First-principles data

Task: estimate the r2SCAN on r2SCAN+rVV10 geometries result for one HF molecule in OSG (SiCOH) with one methyl group per Si atom (modeled as Si22C22O33H66) (remark: not checked against measurements; the glass is a bond-switching model; in some cells a lower path may be missing, or one of the path's saddles is unconfirmed, so the barrier may be too low, or the top is approximate, as no saddle converged).
Answer: median permeation barrier over 5 cells (highest point on the lowest-barrier path through the glass, relative to the free gas) -0.05 eV and overall diffusion barrier along the optimal minimum-energy path (MEP) through the glass, referenced to the lowest-energy site (5-cell median) 0.39 eV

Q: What does HSE06 on r2SCAN geometries give for a Zn atom (bonded to 4 O; 2.70 Å from the defect) at an O vacancy holding two H (charge +2; as one H on metal and a hydroxyl; the missing O was bonded to 2 Ga and 1 Zn; nearest metals Ga at 1.8 Å, Ga at 1.9 Å, Zn at 2.3 Å, Zn at 2.7 Å and Zn at 3.6 Å) in amorphous Ga-Zn oxide (Ga:Zn = 1:2) (remark: such values missed their lab check; a learned potential made the glass)?
A: The ⁶⁷Zn NMR quadrupolar coupling parameter C_Q is 22.6 MHz.

Task: estimate the transition-state theory on r2SCAN+rVV10 result for MoCl5 adsorbed on a full inhibitor layer of butylphosphonic acid (bound by BuPO3H2 + OH* → PC4H10O3* + H2O; 3.4 per nm²) on amorphous SiO2 with 4.1 OH per nm² (1.45 nm² cell) (remark: not checked against measurements; one patch of a glass that a learned potential made; the slab has a lower form; with estimated vibrations).
Answer: activation energy of non-dissociative desorption at 400 °C (Arrhenius) 0.55 eV, log10 A (s⁻¹), molecular desorption, 400 °C 16.5, log10 of the rate coefficient for molecular desorption in s⁻¹ at 250 °C 11.3, log10 of the rate coefficient for molecular desorption in s⁻¹ at 400 °C 12.5 and log10 of the rate coefficient for molecular desorption in s⁻¹ at 550 °C 13.2

Task: estimate the rev-vdW-DF2 result for Cl atom adsorbed on the clean Pt(111) surface (adsorbate loading of 0.94 per nm²).
Answer: shortest Cl-Pt bond length between adsorbate and surface 2.48 Å